Computed values

Q: What does GGA-PBEsol give for the (110) surface of Zr2VN2 (space group C2/m) (4.1 Å film)?
A: The density of states within about 0.2 eV of the Fermi level is 0.666 states/eV per atom.

Q: What does HSE06 hybrid DFT give for As at the N position (As_N) in Ba₂AuN (space group R3̄m) (1 in every 13 substituted)?
A: The calculated widest gap near the Fermi level is 1.218 eV and the calculated gap between filled and empty levels is 1.218 eV.

Task: estimate the r2SCAN meta-GGA result for Cs5AuAs2 (space group R-3m).
Answer: formation energy -0.54 eV per atom

Q: What does PET-OMat-S (machine-learned potential) give for a neutral Bi monovacancy (V_Bi) in K₄Ag₂SbBi (space group Amm2) (32-atom supercell, elemental reference states)?
A: The formation energy is 1.95 eV.

Q: What does HSE06 hybrid DFT give for the (11-20) surface of Li4SrBi2 (space group R-3m) (9.5 Å film)?
A: The mean distance to the nearest neighbour is 2.844 Å, the distance between the film's outermost nuclei is 7.340 Å and the shortest distance between two atoms is 2.658 Å.

Task: estimate the HSE06 hybrid DFT result for CuCr₂Te₄ (space group I4₁/amd).
Answer: density of states within about 0.4 eV of the Fermi level 0.237 states/eV per atom, spin polarisation near the Fermi level 18.09 % and largest spin moment on one atom 3.357 μB
When CuCr2Te4 (spinel, Fd-3m) is measured, the ordered moment is 1.982 μB (for Cr, 298 K, B site).

Q: What does PET-OMat-S (machine-learned potential) give for the (101̄0) facet of Sc₆RuGa₂ (space group P6̄2m) (film thickness 19.8 Å)?
A: The surface energy is 1.08 J/m².

Task: estimate the optB88-vdW result for CuPd₇Ag₁₀ (space group P1̄) (dopants on nearby sites).
Answer: density of states within about 0.4 eV of the Fermi level 0.368 states/eV per atom